Formula & Symmetry & System & Method & Remark & Result \\
\hline
MgFe2O4 & P2/m & Ru substituting for Fe, 1 in 8 & revPBE0 & - & net spin magnetic moment per cell 2 μ_B; highest spin moment of any atom 4.023 μ_B \\
SnGe & P$\bar{6}$m2 & neutral Sn-site vacancy (VSn) (site 2 of 3), cell size N$_{atoms}$ = 36 & SOGGA & doubtful: the moment doesn't fit the electron count, so bands are partly filled on this k-mesh & net spin magnetic moment per cell 0.842 μ_B; highest spin moment of any atom 0.115 μ_B \\
Mg$_{2}$HgZnS$_{4}$ & P3m1 & Tl at the Hg position (TlHg), sublattice concentration 1/4 & r²SCAN & doubtful: the moment doesn't fit the electron count, so bands are partly filled on this k-mesh & net spin magnetic moment per cell 0.778 μ_B; highest spin moment of any atom 0.166 μ_B \\
Ba$_{2}$ScAsO$_{6}$ & Fm$\bar{3}$m & Sn at the As position (SnAs), sublattice concentration 1/4 & r²SCAN & doubtful & net spin magnetic moment per cell 0.327 μ_B; highest spin moment of any atom 0.030 μ_B \\
Na3LuCl6 & R3 & neutral Na vacancy (site 3 of 3), 30-atom cell & PBEsol & - & net spin magnetic moment per cell 0.997 μ_B; highest spin moment of any atom 0.139 μ_B \\
In3AlAs4 & Cm & neutral In vacancy (site 2 of 6), 48-atom cell & HSE06 & doubtful & net spin magnetic moment per cell 1 μ_B \\
V$_{3}$O$_{7}$ & Pmmn & neutral O-site vacancy ($\mathrm{v_{O}}$) (site 1 of 3), cell size N$_{atoms}$ = 40 & r²SCAN & - & net spin magnetic moment per cell 6 μ_B; highest spin moment of any atom 1.171 μ_B \\
WMn2Si & P4/mmm & neutral W vacancy, 32-atom cell & r2SCAN+rVV10 & doubtful: the moment doesn't fit the electron count, so bands are partly filled on this k-mesh & net spin magnetic moment per cell 6.963 μ_B; highest spin moment of any atom 1.331 μ_B \\
CdZn$_{3}$O$_{4}$ & Pmn2$_{1}$ & Cu at the Cd position (CuCd), sublattice concentration 1/4 & r²SCAN & - & net spin magnetic moment per cell 1 μ_B; highest spin moment of any atom 0.662 μ_B \\
monoclinic InVO4 & C2/m & Hf substituting for V (site 1 of 2), 1 in 4 & PBEsol & doubtful: it relaxed to a cell whose proportions differ from the given one's by over 8% & net spin magnetic moment per cell 1 μ_B; highest spin moment of any atom 0.367 μ_B \\
Cd$_{5}$ZnS$_{4}$Se$_{2}$ & Pmm2 & neutral Cd-site vacancy (VCd) (next to 3 S and 1 Se), cell size N$_{atoms}$ = 24 & r²SCAN & doubtful: the moment doesn't fit the electron count, so bands are partly filled on this k-mesh & net spin magnetic moment per cell 1.447 μ_B; highest spin moment of any atom 0.251 μ_B \\
CsSnSb & P63mc & Te substituting for Sb, 1 in 8 & LAK & doubtful: the moment doesn't fit the electron count, so bands are partly filled on this k-mesh & net spin magnetic moment per cell 0.666 μ_B; highest spin moment of any atom 0.082 μ_B \\
CsMg$_{4}$SbBi$_{2}$ & P4/mmm & neutral Bi self-interstitial ($\mathrm{Bi_{i}}$), cell size N$_{atoms}$ = 32 & PBEsol & doubtful & net spin magnetic moment per cell 0.157 μ_B; highest spin moment of any atom 0.010 μ_B \\
Mg$_{4}$Sn$_{3}$Ge$_{3}$O$_{16}$ & P3m1 & neutral Mg-site vacancy (VMg) (site 2 of 4), cell size N$_{atoms}$ = 26 & PBEsol+SOC & - & net spin magnetic moment per cell 2 μ_B; highest spin moment of any atom 0.305 μ_B; maximum absolute local orbital moment 0.001 μ_B \\
pyrochlore In$_{2}$Si$_{2}$O$_{7}$ & - & Mo at the Si position (MoSi), sublattice concentration 1/8 & PBEsol & doubtful: the moment doesn't fit the electron count, so bands are partly filled on this k-mesh & net spin magnetic moment per cell 1.889 μ_B; highest spin moment of any atom 1.026 μ_B \\
trigonal RbMgCrF6 & P312 & K substituting for Rb, 16.7% K & PBEsol & - & net spin magnetic moment per cell 18 μ_B; highest spin moment of any atom 2.505 μ_B \\
Ba$_{3}$NbFe$_{2}$O$_{9}$ & P$\bar{3}$m1 & neutral Fe-site vacancy (VFe), cell size N$_{atoms}$ = 30 & r2SCAN+rVV10 & - & net spin magnetic moment per cell 10 μ_B; highest spin moment of any atom 3.051 μ_B \\
γ-TeO2 & P212121 & P substituting for O (next to 1 Te), 12.5% P & AM05 & - & net spin magnetic moment per cell 1 μ_B; highest spin moment of any atom 0.218 μ_B \\
LaCu$_{2}$BiO$_{2}$Se$_{2}$ & P4mm & Sb at the Se position (SbSe) (site 2 of 2), sublattice concentration 1/8 & PBEsol+U+D3 & doubtful & net spin magnetic moment per cell 0.285 μ_B; highest spin moment of any atom 0.062 μ_B \\
Cs$_{4}$Cu$_{2}$SbBi & Amm2 & Zn at the Cu position (ZnCu), sublattice concentration 1/8 & PBEsol & doubtful: the moment doesn't fit the electron count, so bands are partly filled on this k-mesh & net spin magnetic moment per cell 0.750 μ_B; highest spin moment of any atom 0.063 μ_B \\
Cs$_{2}$GeI$_{4}$ & I4/mmm & neutral I-site vacancy (VI) (next to 2 Ge), cell size N$_{atoms}$ = 35 & r2SCANh & doubtful & net spin magnetic moment per cell 1 μ_B \\
AlVO4 & F-43m & Ti substituting for V, 12.5% Ti & PBEsol & - & net spin magnetic moment per cell 1 μ_B; highest spin moment of any atom 0.150 μ_B \\
Mg2FeTaO6 & R3 & Cl substituting for O (site 1 of 2), 2.38% Cl & HISS & not the ground state & net spin magnetic moment per cell 34 μ_B; highest spin moment of any atom 4.208 μ_B \\
Li8PtO6 & R-3 & N substituting for O, 4.17% N & r²SCAN & - & net spin magnetic moment per cell 1 μ_B; highest spin moment of any atom 0.601 μ_B \\
HfTiO$_{4}$ & Pnc2 & neutral Hf-site vacancy (VHf), cell size N$_{atoms}$ = 24 & LDA & - & net spin magnetic moment per cell 0.008 μ_B; highest spin moment of any atom 0.003 μ_B \\
UOS & P4/nmm & As substituting for S, 1 in 8 & HSE06 & - & net spin magnetic moment per cell 15 μ_B; highest spin moment of any atom 1.694 μ_B \\
HfZrO$_{4}$ & I4$_{1}$md & neutral Zr-site vacancy (VZr), cell size N$_{atoms}$ = 48 & LDA & doubtful: the moment doesn't fit the electron count, so bands are partly filled on this k-mesh & net spin magnetic moment per cell 3.082 μ_B; highest spin moment of any atom 0.587 μ_B \\
Ba2In2O5 & Pmm2 & neutral In vacancy (6-fold site), 36-atom cell & PBEsol+D3(BJ) & doubtful: the moment doesn't fit the electron count, so bands are partly filled on this k-mesh & net spin magnetic moment per cell 2.556 μ_B; highest spin moment of any atom 0.446 μ_B \\
InGa$_{5}$P$_{4}$As$_{2}$ & Cm & neutral Ga-site vacancy (VGa) (site 3 of 5), cell size N$_{atoms}$ = 36 & r2SCAN+D3(BJ)-ATM & - & net spin magnetic moment per cell 1.074 μ_B; highest spin moment of any atom 0.258 μ_B \\
Fe$_{2}$P$_{2}$O$_{7}$ & P2$_{1}$/c & neutral interstitial Cu atom ($\mathrm{Cu_{i}}$), cell size N$_{atoms}$ = 44 & r²SCAN & - & net spin magnetic moment per cell 31 μ_B; highest spin moment of any atom 3.522 μ_B \\
Ba$_{2}$OTe & P4/nmm & P at the O position (PO), sublattice concentration 1/8 & PBEsol & - & net spin magnetic moment per cell 1 μ_B; highest spin moment of any atom 0.427 μ_B \\
GeBi$_{4}$Te$_{7}$ & P$\bar{3}$m1 & Nb at the Bi position (NbBi) (site 2 of 2), sublattice concentration 1/12 & LDA & - & net spin magnetic moment per cell 1.985 μ_B; highest spin moment of any atom 1.320 μ_B \\